Simulation summary

When Sc₅CuIn₃ (P6₃/mcm, no. 193) is calculated with r2SCAN, the resistivity × MFP, worst axis is 44.5 ×10⁻¹⁶ Ω m².